DFT results

compound & case & functional & remark & core-level C 1s binding energy (from the Fermi level, calibrated to one measured line) [eV] \\
\hline
O(2×1)/Mo(110) with threefold-hollow adsorption at θ_O = 0.5 & C atom (in C4H10O3P; bonded to 3 H and C) of reacted BuPO3H2 (split into C4H10O3P (on Mo) and H (on O)), adsorbed at an areal density of 0.55/nm² & RPBE ΔSCF on r2SCAN+rVV10 geometries & its lab check passed, but had no case like this; other products may be lower; the hole is probably overscreened in this small cell & 285.22 \\